DFT results

w-AlN, -0.5% uniaxial strain along [0001] / SCAN+rVV10 / theoretical E$_{g}$ 4.93 eV [measured: unstrained AlN (wurtzite, P63mc): band gap = 6.2 eV (300 K, direct)]
tetragonal CsRbCd$_{2}$P$_{2}$ (space group P4mm, no. 99), +1.6% biaxial strain in the (001) plane / DFT-LDA / strain energy 2.783 meV/atom / mean in-plane stress σ$_{∥}$ (positive = tensile) 1.086 GPa